Calculated properties

compound & system & method & remark & quadrupole coupling C_Q of ²H [MHz] & field-gradient asymmetry η \\
\hline
amorphous indium zinc oxide with an atomic In:Zn ratio of 2:1 & H atom (neighbours Zn at 1.60 Å (which has 3 O), Zn at 1.62 Å (3 O); nearest O at 2.44 and 2.69 Å) at an O vacancy holding two H (charge 0; as two H on metals; the missing O was bonded to 1 In and 2 Zn; nearest metals Zn at 2.0 Å, In at 2.1 Å, Zn at 2.3 Å, In at 3.4 Å and In at 3.4 Å) & HSE06 on r2SCAN geometries & such values missed their lab check, which had only other elements; a learned potential made the glass & 0.066 & 0.73 \\